DFT results

reconstructed F-terminated a-Al2O3 surface, one impact of a neutral 35 eV Ar atom, incident along the normal, aimed at a point 0.1 Å from the middle of the widest gap between the top atoms, on a line that passes 0.39 Å from Al 1.4 Å below the top and 1.55 Å from O 0.9 Å below the top, slab at 0 K by r2SCAN molecular dynamics (remark: one trajectory, not a mean; a learned potential made the glass) → maximum recoil energy Er,max of F slab atoms 0.38 eV